Computed values

Mg2CdZnSe4 in Amm2, orthorhombic
functional: DFT-LDA
E_form: -0.90 eV atom⁻¹

BaLaAg2Zn2 in P-3m1, trigonal
functional: r2SCAN+SOC
E_form: -0.30 eV atom⁻¹

AgHg2InSe3S in Cm, monoclinic
functional: hybrid DFT (HSE06)
E_form: -0.42 eV atom⁻¹

CuZnAl4 in I41/amd, tetragonal
functional: DFT (r2SCAN)
E_form: -0.10 eV atom⁻¹

LuAu4Sn in P6/mmm
functional: DFT (r2SCAN)
E_form: -0.43 eV atom⁻¹

AgCN in P6mm, hexagonal
functional: DFT (r2SCAN)
remark: doubtful: it includes the strain energy of another functional's geometry
E_form: 0.44 eV atom⁻¹
observed: AgCN (R3m): formation enthalpy 146.2 kJ/mol (298 K)

Sr4SbPBr2 in I-4m2, tetragonal
functional: hybrid DFT (HSE06)
E_form: -1.68 eV atom⁻¹

Ca4SnN4 in P-1, triclinic
functional: PET-OMat-S (machine-learned potential)
E_form: -0.78 eV atom⁻¹

HfCuGa5 in P4/mmm, tetragonal
functional: vdW-DF3-opt1
E_form: -0.20 eV atom⁻¹

Au2Al in Cmc21, orthorhombic
functional: rVV10
E_form: -0.29 eV atom⁻¹
observed: Au2Al (γ): formation enthalpy -104.7 kJ/mol

L12 Ni3Sn
functional: RPA@r2SCAN
E_form: -0.21 eV atom⁻¹
observed: Ni3Sn (MgCd3 type, P63/mmc): formation enthalpy -24.6 kcal/mol, or -0.267 eV/atom (298 K)

CuAg3In in Cm, monoclinic
functional: r2SCAN+D4
E_form: 0.02 eV atom⁻¹

TaW2Ru in F-43m, cubic
functional: DFT-LDA
E_form: -0.03 eV atom⁻¹

Cu2In3 in P-3m1, trigonal
functional: SCAN
remark: doubtful: it includes the strain energy of another functional's geometry
E_form: 0.01 eV atom⁻¹

ScRu2Ga in Fm-3m, cubic
functional: hybrid DFT (HSE06)
remark: doubtful: it includes the strain energy of another functional's geometry
E_form: -0.56 eV atom⁻¹

LiTaTe2 in P63/mmc, hexagonal
functional: DFT (PBEsol)
E_form: -0.58 eV atom⁻¹

V2NiPt2Pd in Pmm2, orthorhombic
functional: hybrid DFT (HSE06)
E_form: -0.46 eV atom⁻¹

LiRuBr6 in R-3, rhombohedral
functional: DFT (PBEsol)
remark: not the ground state; doubtful
E_form: -0.65 eV atom⁻¹

In5AlP6 in Pmm2, orthorhombic
functional: optB88-vdW
remark: doubtful: it includes the strain energy of another functional's geometry
E_form: -0.29 eV atom⁻¹

Ag2AuIn in P4/mmm, tetragonal
functional: hybrid DFT (HSE06)
E_form: -0.13 eV atom⁻¹

Sr2AgCd in Amm2, orthorhombic
functional: DFT (PBEsol)
E_form: -0.28 eV atom⁻¹

Al3PAsSb in Cm, monoclinic
functional: r2SCAN+rVV10
remark: doubtful: it includes the strain energy of another functional's geometry
E_form: -0.48 eV atom⁻¹

CsKRb2Mg4P4 in I4mm
functional: DFT (PBEsol)
E_form: -0.65 eV atom⁻¹

In3As2Sb in P63mc, hexagonal
functional: DFT (PBEsol)
E_form: -0.12 eV atom⁻¹

Sr2Au in Pnnm, orthorhombic
functional: vdW-DF-C09
E_form: -0.47 eV atom⁻¹

Pb4Cd2SnTe7 in R3m, rhombohedral
functional: DFT (PBEsol)
E_form: -0.33 eV atom⁻¹

CdLuNO in Pmma, orthorhombic
functional: r2SCAN+D4
E_form: -1.71 eV atom⁻¹

Ti3Ta3C4N2 in P4mm, tetragonal
functional: SG4
E_form: -1.07 eV atom⁻¹

Zr2CrMnFe2 in C2/m
functional: SevenNet-0 (machine-learned potential)
E_form: -0.23 eV atom⁻¹

TaMo4CN4 in P3m1, trigonal
functional: SevenNet-0 (machine-learned potential)
E_form: -0.45 eV atom⁻¹

Cd3Mg3S5Te in P3m1, trigonal
functional: DFT (PBEsol)
E_form: -0.95 eV atom⁻¹

LiIrTe2 in R-3m, rhombohedral
functional: MACE-MPA-0 (machine-learned potential)
E_form: -0.43 eV atom⁻¹